indium nitride (InN), C_N defect, charge state q = 0, spin S = 1/2 by DFT (r2SCAN) (remark: rough, as its electronic state depends on the k-points) -> distance from C to In (the nearest In) 2.18 Å, distance from C to In (the 2nd nearest In) 2.18 Å, distance from C to In (the 3rd nearest In) 2.19 Å, distance from C to In (the 4th nearest In) 2.22 Å
3C-SiC (space group F-43m), Si on C's site, 3C polytype, charge +1, spin 1/2, about Cs symmetry, nucleus: Si with 3 C at 1.87 to 1.88 Å and 1 Si at 2.16 Å, 2.16 Å from the atom with the most spin by PBEsol on HSE06 geometries (remark: the isotropic part lacks core polarization) -> isotropic ²⁹Si hyperfine coupling a 5.96 MHz, axial ²⁹Si hyperfine coupling b (A∥ = a + 2b) -1.11 MHz
fluorinated m-HfO₂(001) with 7.6 bridging F nm⁻², plus 0.9 nm⁻² O → 2 F replacements, recoil ejection of HfF4 from the surface, Hf at z_top − 1.70 Å (z_top = highest atom), HfF₄ kicked as one unit along the outward normal with its shared ligands, bonded to the surface via 3 Hf-O and 3 F-Hf, A = 1.06 nm², T = 0 K, 12.74 eV recoil, single trajectory by r²SCAN molecular dynamics (remark: may be off, as the trajectory didn't conserve energy well) -> gain in potential energy (at 193.33 fs) 8.18 eV, gain in potential energy (at 234.68 fs) 8.75 eV
bilayer of GaSe-type Ga2SSe (S-Ga-Ga-Se from the bottom) on PtSe2 in AbC AccA stacking, stacking listed bottom to top, anions in uppercase, layers strained to a common in-plane lattice constant by HSE06 on r²SCAN+rVV10 geometries (remark: not checked against measurements) -> calculated band gap 1.95 eV
α-quartz silica (space group P3₂21), Hᵢ–P_Si center, net magnetization 0 μB (q = 0), 1 μB (q = -1) by HISS (remark: one charge is never the lowest (negative U); one vibration describes it poorly; such values missed their lab check) -> Huang Rhys factor (charge 0, from the geometry of charge -1) 87, effective phonon energy (charge 0, along the 0/-1 configuration coordinate) 26 meV, effective phonon energy (charge -1, along the 0/-1 configuration coordinate) 36 meV, emission width at 0 K (hole capture at charge -1) 0.67 eV
cubic yttrium oxide, Hf_Y–Ca_Y center, charge +1, spin 1/2, on the Y site with 6 O at a mean 2.28 Å and the Y site with 6 O at a mean 2.28 Å, about C1 symmetry, nucleus: Hf with 6 O at 2.06 to 2.21 Å, part of the defect, 5.6 Å from the atom with the most spin by DD-PBE0 on HSE06 geometries -> net spin on the atom (in its Voronoi cell) 0.000 electrons
Ca-Ti co-doped wurtzite Al₀.₆₇Sc₀.₃₃N with 8.33% Ca and 8.33% Ti on the cation sites, unstressed, one Al₂₄Sc₁₆Ti₄Ca₄N₄₈ SQS, +P to −P along the lowest unconstrained path located, 48 f.u. switched by r²SCAN+rVV10 (remark: not checked against measurements) -> switching barrier 47.9 meV per formula unit
germanium (Ge) (space group Fd-3m), ordered alloy with S substituting for 1 of 16 Ge atoms, neutral Ge₁₅S supercell, space group F-43m, (111)[11-2] shear, all other stress components relaxed by DFT (r2SCAN) -> true shear stress (at 1.4% shear strain) 0.41 GPa, true shear stress (at 3.5% shear strain) 0.97 GPa, true shear stress (at 7% shear strain) 1.70 GPa, true shear stress (at 10.5% shear strain) 2.30 GPa, true shear stress (at 14% shear strain) 2.83 GPa, true shear stress (at 17.5% shear strain) 3.33 GPa
diniobium nitride (Nb₂N) (space group P-31m), vacancy-mediated Os diffusion, substitutional on the Nb site, paired with V_Nb by PBEsol on r²SCAN geometries (remark: not checked against measurements; activation energies built on it missed their lab check) -> migration barrier (within the (001) plane) 3.25 eV, upper bound on the migration barrier (in all three dimensions) 3.96 eV, top of the highest hop in which the guest moves (above the lowest guest-vacancy pair) 2.74 eV
RuTi (space group Pm-3m), vacancy-mediated Sb diffusion, substitutional on the Ru site, paired with V_Ru by optB86b-vdW on r²SCAN geometries (remark: not checked against measurements; a structure wasn't relaxed in its final electronic state; an upper bound; activation energies built on it missed their lab check) -> migration barrier (in all three dimensions) 4.06 eV, top of the highest hop in which the guest moves (above the lowest guest-vacancy pair) 1.41 eV
zinc-blende-phase GaN alloyed with P on 2.08% of the anion sublattice, supercell of Ga₄₈PN₄₇, σij = 0 for all components by r²SCAN+rVV10 -> effective coordination number of Ga 4.0, mean bond length of Ga 1.950 Å, effective coordination number of N 4.0, mean bond length of N 1.948 Å, effective coordination number of P 4.0, mean bond length of P 2.204 Å
amorphous InGaZnO_x (In/Ga/Zn molar ratio 5/1/3), O atom (neighbours In at 2.07 Å (which has 5 O), In at 2.18 Å (6 O), In at 2.23 Å (5 O), In at 2.47 Å (6 O)), defect-free, melt-quenched sample 6, broadened by 1 eV, energy scale aligned to the experimental peak of ZnO by r²SCAN with a full core hole (remark: such values missed their lab check; a learned potential made the glass) -> onset of the O K-edge absorption (where the cross-section reaches 0.25 Mb) 531.00 eV, centroid of the O K-edge absorption (over 528 to 548 eV) 538.27 eV, peak energy of the O K-edge absorption (1st of 4 peaks) 532.5 eV, peak energy of the O K-edge absorption (2nd of 4 peaks) 536.7 eV, peak energy of the O K-edge absorption (3rd of 4 peaks) 539.6 eV, peak energy of the O K-edge absorption (4th of 4 peaks) 546.9 eV
near-interface C vacancy at nitrided SiO₂ on the polar faces of 4H-SiC, 3.8 Å inside 4H-SiC at interface 1 with nitrided SiO₂ (Si face, (0001)) by hybrid DFT (HSE06) (remark: one site in one model; shallow levels aren't counted) -> stable charge with the Fermi level at the VBM of 4H-SiC 2 e, stable charge with the Fermi level at the CBM of 4H-SiC -2 e
cation-deficient wurtzite Zn₀.₆₇Mg₀.₃₃O with 2.08% of cation sites vacant to compensate Ce on 2.08% of cation sites, unstressed, one Zn₃₀Mg₁₆CeO₄₈ SQS, +P to −P along the lowest unconstrained path located, 48 f.u. switched by r²SCAN+rVV10 (remark: not checked against measurements; its saddle is one of uniform reversal) -> switching barrier 49.1 meV per formula unit
an O vacancy near the interface of amorphous SiO2 on β-Ga2O3(-201), 2.9 Å into the β-Ga2O3 from interface 1, at a site bonded to 4 Ga by hybrid DFT (HSE06) (remark: one site in one model; not converged with the cell's size; this method missed its lab check; includes rebonding) -> mass-weighted displacement ΔQ between the charge states (0/-2) 13.7 amu^½ Å
SiO2 on Si0.75Ge0.25(001) strained to Si, Si dangling bond (backed by two Si and one Ge, a centre of the Pb family) with added Br near the interface, 0.9 Å into the Si0.75Ge0.25 from interface 1 by HISS (remark: one site in one model; the site was built around H, so may be tight; a lower structure may be missing; not checked against measurements) -> binding energy (positive if bound) relative to a free Br atom (charge 0 before and after) 3.20 eV, binding energy (positive if bound) relative to a free Br atom (Fermi level at the VBM of Si0.75Ge0.25) 3.20 eV, binding energy (positive if bound) relative to a free Br atom (Fermi level at mid-gap of Si0.75Ge0.25) 3.20 eV, binding energy (positive if bound) relative to a free Br atom (Fermi level at the CBM of Si0.75Ge0.25) 2.92 eV
orthorhombic Hf0.5Zr0.5O2(100) on amorphous SiO2, Si atom (bonded to 3 O at 1.63 to 1.64 Å and 1 Si at 2.33 Å; 1.3 Å from the defect's centre; 5.2 Å into the amorphous SiO2 from the interface) at an O vacancy (charge 0; 5.8 Å into the amorphous SiO2 from the interface) in a stack by PBEsol ΔSCF on HSE06 geometries (remark: atoms' shifts narrowly missed their lab check; one small model of the interface; the alloy is an ordered stand-in; the frozen core made Si's shifts 12% too large in test molecules) -> core-level Si 2p binding-energy shift (relative to the same atom without the defect) -0.61 eV, initial-state part of the Si 2p shift (relative to the same atom without the defect) -0.21 eV, final-state (screening) part of the Si 2p shift (relative to the same atom without the defect) -0.40 eV
reaction ScCp3(g) + 63/5 Al(CH3)2Cl(g) → Al3Sc(s) + 33/10 AlCp(g) + 63/10 Al(CH3)Cl2(g) + 3/2 H2(g) + 87/5 CH3(g) by RPBE//rev-vdW-DF2 (remark: this method missed its lab check, putting depositions too far uphill) -> electronic reaction energy 34.16 eV, reaction free energy with each gas at 1 bar (200 °C) 23.28 eV, reaction free energy with each gas at 1 bar (300 °C) 21.41 eV, reaction free energy with each gas at 1 bar (400 °C) 19.56 eV
HfSiO4 (space group I41/amd), Ti on Hf's site next to a vacancy of O, charge +1, spin 1/2, about Cs symmetry, nucleus: O with 1 Si at 1.62 Å, 1 Ti at 2.02 Å and 1 Hf at 2.20 Å, 2.02 Å from the atom with the most spin by r²SCAN on HSE06 geometries (remark: the sign means little, as η is near 1) -> quadrupole coupling eQVzz/h of ¹⁷O -2.46 MHz
zinc-blende SiGe (space group F-43m), Re on Si's site, an ordered alloy, charge +1, spin 1, about Td symmetry, nucleus: Si with 4 Ge at 2.40 to 2.41 Å, 3.96 Å from the atom with the most spin, mean of 12 alike by hybrid DFT (HSE06) (remark: a mean over unlike nuclei or directions) -> net spin on the atom (in its Voronoi cell) 0.018 electrons, net s spin on the atom (in its PAW sphere) 0.003 electrons, net p spin on the atom (in its PAW sphere) 0.007 electrons
the reaction H2* + Cl* → HCl* + H* on Al/Cu-terminated θ-CuAl2(101) by harmonic transition-state theory on r²SCAN+rVV10//rev-vdW-DF2 (remark: the same calculation in rev-vdW-DF2 missed its lab check on barriers) -> log10 of the forward rate constant in s⁻¹ (200 °C, per site at unit coverages) -3.1, log10 of the forward rate constant in s⁻¹ (300 °C, per site at unit coverages) -1.0, log10 of the forward rate constant in s⁻¹ (400 °C, per site at unit coverages) 0.6, log10 of the backward rate constant in s⁻¹ (300 °C, per site at unit coverages) 10.8
AlH(CH₃)₂(ads) → Al(CH₃)₂(ads) + H(ads) on Al₃Ta(110) (Al termination, Al precoverage 17.2 nm⁻²), cell cross-section 1.4 nm^2 by harmonic transition-state theory on r²SCAN+rVV10//rev-vdW-DF2 (remark: the same calculation in rev-vdW-DF2 missed its lab check on clean surfaces' barriers) -> log10 of the forward rate constant in s⁻¹ (200 °C) 7.6, log10 of the forward rate constant in s⁻¹ (300 °C) 8.4, log10 of the forward rate constant in s⁻¹ (400 °C) 9.0, log10 of the backward rate constant in s⁻¹ (300 °C, per site at unit coverages) 7.6, log10 of the reaction probability per collision from the gas (300 °C) 0.0
H interstitial near the interface between HfO₂ and In-terminated InAs(001), 7.1 Å into the InAs from interface 2, the lower cation-terminated (001) face of InAs against HfO2, bonded to 1 As at charge +1, bonded to 1 In at charge -1 by HISS (remark: one site in one model; its depth differs with its charge; the same calculation in HSE06 missed its lab check) -> effective correlation energy U (charge 0) -1.05 eV
thermal ALD of MoSi2 on Si-terminated hexagonal MoSi2(10-11) from MoCl5, then Si2Cl6, then H2, doses: 10 Pa for 2 s then 100 Pa for 10 s then 100 Pa for 10 s, with 5 s purges by a mean-field microkinetic model on rev-vdW-DF2 (worse than guessing on published processes) (remark: this model missed its lab check; some by-products' volatility is assumed; saturation is unsure, as dense layers rebuild the surface; etching; that may be false, as this functional puts deposition too far uphill) -> net Mo growth per cycle (300 °C) -0.67 atoms/nm², net Si growth per cycle (300 °C) -1.3 atoms/nm²
bare Au(111) surface, ordered monolayer of the carboxylic acid C12H24O3 (R-COOH → RCOO* + ½ H2, R = 11-hydroxyundecyl), areal density 3.92 nm⁻², 2-molecule supercell by rev-vdW-DF2 (remark: without the herringbone reconstruction) -> number of gauche bonds in the tails 0 per cell, mean number of bonds to the surface 2 per molecule, mean bond length from the molecule's O to the surface's Au 2.25 Å
SiO₂ on strained Si₀.₅Ge₀.₅(001), lattice-matched in-plane to Si, Si dangling bond (backed by two Si and one Ge, a model of the Pb1 centre) with added F near the interface, z = 1.0 Å into Si₀.₅Ge₀.₅, with z = 0 at interface 1 by DFT (r2SCAN) (remark: one site in one model; the site was built around H, so may be tight; a lower structure may be missing; not checked against measurements) -> binding energy (positive if bound) relative to a free F atom (charge 0 before and after) 5.50 eV, binding energy (positive if bound) relative to a free F atom (Fermi level at the VBM of Si0.5Ge0.5) 5.50 eV, binding energy (positive if bound) relative to a free F atom (Fermi level at mid-gap of Si0.5Ge0.5) 5.50 eV, binding energy (positive if bound) relative to a free F atom (Fermi level at the CBM of Si0.5Ge0.5) 5.39 eV
H₂O₂-induced oxidation in water of the Ge–Si linkage in a GeH₂(SiH₃)–SiH₃ cluster representing SiGe, 1 further explicit water, etchant at 1 mol/L, an alternative to the lowest path found, one-step oxidation by LC-ωPBE-D3(BJ)/SMD//B3LYP-D4 (remark: this method missed its lab check; ωB97M-V's barriers for Ge and SiGe are far above those from measured etch rates) -> Gibbs energy barrier at 25 °C (largest rise from the reactants or any minimum reached first) 151.3 kJ/mol
the reaction BF2* → BF* + F* on Ir(100) by harmonic transition-state theory on rev-vdW-DF2 (remark: this method missed its lab check on barriers) -> log10 of the forward rate constant in s⁻¹ (200 °C) 4.0, log10 of the forward rate constant in s⁻¹ (300 °C) 5.4, log10 of the forward rate constant in s⁻¹ (400 °C) 6.4, log10 of the backward rate constant in s⁻¹ (300 °C, per site at unit coverages) 7.7
amorphous silicon oxycarbide with 9% C and no H (modelled as Si42C10O64), reaction Si-C + CH3OH → Si-OCH3 + H-C of one molecule with one Si-C bond, at one 1.92 Å bond picked as typical, with the attacked Si bonded to 2 O and 2 C, and the leaving C to 4 Si at angles of 100°, 110° and 113° to the bond by PBE0-D3(BJ) on r²SCAN+rVV10 geometries (remark: not checked against measurements; the glass is a bond-switching model) -> energy of the molecule beside the bond before it reacts (relative to the free gas and the empty glass) -0.57 eV
reaction Ru(CH3)Cp(CO)2* → Ru(CH3)Cp(CO)* + CO* on Ru(0001) precovered with 7.5 CO per nm², cell cross-section 1.59 nm^2 by rev-vdW-DF2 (remark: this method missed its lab check on clean surfaces' barriers) -> activation barrier from the adsorbed reactant 0.38 eV, energy of the transition state relative to the gas-phase reactant -2.16 eV, energy of the transition state less that on the clean surface, both relative to the gas 0.48 eV
amorphous In-Ga-Zn oxide (In:Ga:Zn = 1:2:1), Zn atom (bonded to 4 O at 1.84 to 2.14 Å), defect-free, quenched sample 6 by r²SCAN with semicore states (remark: such values missed their lab check; a learned potential made the glass) -> quadrupole coupling C_Q of ⁶⁷Zn -33.3 MHz
iridium oxide (IrO₂) (space group P4₂/mnm), Au impurity, rich limits from the elemental reference phases or the onset of spontaneous vacancy formation, neglecting secondary compound phases by PBEsol on r²SCAN geometries (remark: not checked against measurements; this route is in doubt) -> equilibrium activation energy of diffusion as an interstitial, from its most stable site (Ir-rich) 3.87 eV, equilibrium activation energy of diffusion as an interstitial, from its most stable site (O-rich) 6.53 eV